Compound	Symmetry	Case	Functional	Remark	Result	expt.
La2SeO5	Aem2, No. 39	-	DFT-r2SCAN	-	lowest zone-centre optic mode frequency (negative when imaginary) -47.95 cm⁻¹; average high-frequency dielectric constant 3.704; direction-averaged n(0) 1.925	-
Pb3Zn3Te5Se	Cm	-	rVV10	-	lowest zone-centre optic mode frequency (negative when imaginary) 23.38 cm⁻¹	-
Ni2Si	P-62m, No. 189	-	DFT-PBEsol	-	lowest zone-centre optic mode frequency (negative when imaginary) 152.2 cm⁻¹	-
chalcopyrite AgAlSe2	-	under 0.5 GPa pressure	DFT-r2SCAN	-	lowest zone-centre optic mode frequency (negative when imaginary) 26.08 cm⁻¹; average high-frequency dielectric constant 6.108; direction-averaged n(0) 2.471	AgAlSe2 (chalcopyrite, I-42d) at ambient pressure: refractive index = 2.47
NaSbS2	R3m, No. 160	-	DFT-PBEsol	-	lowest zone-centre optic mode frequency (negative when imaginary) 79.11 cm⁻¹	-
AgZn2InO4	I-42m, No. 121	-3% strain along [110], no Poisson relaxation	DFT-PBEsol	-	lowest zone-centre optic mode frequency (negative when imaginary) 20.66 cm⁻¹	-
AlP	P42/mnm, No. 136	under biaxial strain of -3% in the (100) plane	DFT-r2SCAN	-	lowest zone-centre optic mode frequency (negative when imaginary) 59.98 cm⁻¹; average high-frequency dielectric constant 7.241; direction-averaged n(0) 2.691	unstrained AlP (zincblende, F-43m): electronic permittivity = 7.6 (300 K), refractive index = 3 (298 K)
Tl2H2I3Br	Fmm2, No. 42	under biaxial strain of -1% in the (001) plane	DFT-HSE06	-	lowest zone-centre optic mode frequency (negative when imaginary) 16.74 cm⁻¹	-
half-Heusler NbIrGe	-	-	PBE0+SOC	-	lowest zone-centre optic mode frequency (negative when imaginary) 208.5 cm⁻¹	-
CoAl7	Fm-3m, No. 225	-	DFT-PBEsol	-	lowest zone-centre optic mode frequency (negative when imaginary) 87.31 cm⁻¹	-
Sn2ZnO3	P21/m, No. 11	-	SevenNet-l3i5 (machine-learned potential)	-	lowest zone-centre optic mode frequency (negative when imaginary) -41.24 cm⁻¹	-
Ba2AgCuTe2F2	P-4m2, No. 115	under 4 GPa pressure	r2SCAN+D3(BJ)-ATM	-	lowest zone-centre optic mode frequency (negative when imaginary) 18.49 cm⁻¹; average high-frequency dielectric constant 6.132; direction-averaged n(0) 2.476	-
In2GaN3	P-3m1	at 20 GPa	DFT-r2SCAN	-	lowest zone-centre optic mode frequency (negative when imaginary) 130.5 cm⁻¹; average lattice thermal conductivity at room temperature 16.63 W/(m·K); lattice thermal conductivity perpendicular to the c axis at room temperature 15.51 W/(m·K); phonon thermal conductivity along the c-axis at room temperature 18.88 W/(m·K); average lattice thermal conductivity of the isotopically pure crystal at room temperature 16.70 W/(m·K)	-
Hf4ZnC2P	P-6m2	-	DFT-PBEsol	-	lowest zone-centre optic mode frequency (negative when imaginary) 61.44 cm⁻¹	-
ordered BaLaAgSe0.5S2.5	Cm, No. 8	using the Sr2La2Ag2SeS5 cell parameters	DFT-r2SCAN	-	lowest zone-centre optic mode frequency (negative when imaginary) 22.26 cm⁻¹; average high-frequency dielectric constant 6.241; direction-averaged n(0) 2.498	-
NOF	P212121, No. 19	under 1.5 GPa pressure	rVV10	doubtful: the cells may differ in a second way, such as a distortion that only some of them made, so their differences needn't come from the stated change	lowest zone-centre optic mode frequency (negative when imaginary) 49.36 cm⁻¹	-
FrPdO2	Cmcm	-	PET-MAD-S 1.6 (machine-learned potential)	-	lowest zone-centre optic mode frequency (negative when imaginary) -28.76 cm⁻¹	-
Ti6HfAl	P-6m2	-	DFT-HSE06	-	lowest zone-centre optic mode frequency (negative when imaginary) -83.88 cm⁻¹	-
ordered CdS0.75Te0.25	P3m1, No. 156	-	PET-OMAD-S (machine-learned potential)	-	lowest zone-centre optic mode frequency (negative when imaginary) 27.33 cm⁻¹; average lattice thermal conductivity at room temperature 3.533 W/(m·K); lattice thermal conductivity perpendicular to the c axis at room temperature 3.980 W/(m·K); phonon thermal conductivity along the c-axis at room temperature 2.640 W/(m·K); average lattice thermal conductivity of the isotopically pure crystal at room temperature 3.608 W/(m·K)	-
MgCd2Se3	Cmc21, No. 36	biaxially strained by +2% in the (001) plane, cell otherwise fixed	DFT-PBEsol	-	lowest zone-centre optic mode frequency (negative when imaginary) 39.71 cm⁻¹	-
ordered NaCd0.5Zn1.5Al0.5Ga0.5S4	P1, No. 1	-	DFT-r2SCAN	-	lowest zone-centre optic mode frequency (negative when imaginary) 56.08 cm⁻¹; average high-frequency dielectric constant 4.662; direction-averaged n(0) 2.159	-
Zn2SiO4-III	-	[001], [010] shear strain component = +4.5%	DFT-r2SCAN	-	lowest zone-centre optic mode frequency (negative when imaginary) 67.78 cm⁻¹	-
TiCo7	Fm-3m, No. 225	using the TiRh7 cell parameters	DFT-r2SCAN	doubtful	lowest zone-centre optic mode frequency (negative when imaginary) 105.2 cm⁻¹	-
ordered Mg0.25Cd0.75S0.75Se0.25	P3m1, No. 156	under 3 GPa pressure	DFT-PBEsol	-	lowest zone-centre optic mode frequency (negative when imaginary) 27.77 cm⁻¹	-